{"compound": "V_N–H pair near the Si3N4/Al0.25Ga0.75N heterointerface on the polar faces", "system": "1.4 Å deep in Al0.25Ga0.75N, measured from interface 1, its cation face (0001) adjoining Si3N4", "method": "HISS", "remark": "one site in one model; the passivant doesn't stay bonded at the defect; its depth differs with its charge; the same calculation in HSE06 missed its lab check", "+4/+2 trap level above the Al0.25Ga0.75N valence band edge [eV]": 0.76, "+2/+1 trap level above the Al0.25Ga0.75N valence band edge [eV]": 3.29, "+1/0 trap level above the Al0.25Ga0.75N valence band edge [eV]": 3.15}
{"compound": "V_Ga near the interface of SiO2 on polar Al0.25Ga0.75N surfaces", "system": "3.9 Å into the Al0.25Ga0.75N from interface 2 (N-face (000-1) Al0.25Ga0.75N against SiO2), site bonded to 4 N", "method": "r2SCAN", "remark": "one site in one model; a metastable level in HSE06; a broken-symmetry spin state; the same calculation in HSE06 missed its lab check", "+1/0 trap level above the Al0.25Ga0.75N valence band edge [eV]": 0.27}
{"compound": "O interstitial near where Al2O3 meets the (0001) face of Al0.25Ga0.75N", "system": "0.5 Å into the Al0.25Ga0.75N from interface 1, the Ga face, (0001), of Al0.25Ga0.75N against Al2O3, bonded to 1 Al + 3 Ga at charge +2, bonded to 1 Al + 2 Ga at charge -2", "method": "HISS", "remark": "one site in one model; includes a wider rearrangement of the stack; the defect moves or rebonds away from this site; the same calculation in HSE06 missed its lab check", "+2/+1 trap level above the Al0.25Ga0.75N valence band edge [eV]": 1.19, "+1/0 trap level above the Al0.25Ga0.75N valence band edge [eV]": 1.79}